Simulation summary

## the aqueous conversion of [Bi(C2H6NO)(C2H8NO)(H2O)4]³⁺ (distorted pentagonal bipyramidal, singlet, ligand bound by 1 alcohol O, 1 alcohol OH and 1 amine N, protonated at amine N and coordinated alcohol O) to [Bi(C2H7NO)(C2H8NO)(OH)(H2O)4]³⁺ (pentagonal bipyramidal, singlet, ligand bound by 1 alcohol O and 1 alcohol OH, protonated at amine N ×2 and coordinated alcohol O), balanced by liquid water; ligand, in any protonation state: ethanolamine
ωB97M-V/SMD//B3LYP-D4 with no outer waters results
remark: not checked against measurements
change in standard Gibbs free energy at 25 °C: 19.7 kJ/mol